m-hafnia, substitutional lead impurity at the hafnium site (Pb_Hf), charge +1, spin 1/2, about C1 symmetry, nucleus: Hf with 7 O at 2.04 to 2.22 Å, 2.17 Å from the atom with the most spin; HSE; net spin on the atom (in its Voronoi cell) -0.013 electrons; net p spin on the atom (in its PAW sphere) -0.001 electrons; net d spin on the atom (in its PAW sphere) -0.013 electrons